HZO (Pc), H interstitial complexed with a substitutional Ta impurity at the Hf site, total magnetization (μB): 0 for q = -2, 1 for q = -3; DD-r2SCAN; (-2/-3) triple acceptor level above the valence band: 5.51 eV; (-2/-3) triple acceptor level below the conduction band: 0.82 eV
4H-silicon carbide, substitutional Sc impurity at the Si site complexed with a substitutional B impurity at the Si site, ground-state configuration in each charge state; r2SCAN meta-GGA (remark: the pair may not be bound; not checked against measurements); (-1/-2) double acceptor level above the valence band: 1.18 eV; linear pressure coefficient of ε(-1/-2) − E_VBM: 8 meV/GPa; d(E_C − E_T)/dp, -1/-2 level: -6 meV/GPa
monoclinic HfO2 (P21/c), Sr on Hf's site next to a vacancy of O, on the O site with 3 Hf neighbours at a mean 2.08 Å, net spin 0 μB at charge +2 and 1 μB at charge +1, in a metastable form at charge +2; HSE06 hybrid DFT (remark: may be a broken-symmetry spin state; one charge is never the lowest (negative U); the host itself traps this carrier about as well); (+2/+1) double donor level above the valence band: 0.29 eV; (+2/+1) double donor level below the conduction band: 5.43 eV